compound  space group  method  computed Eg^dir [eV]  computed band gap with SOC [eV]
K2AgCaCl5  Cmc21  DFT-HSE06  4.61  4.56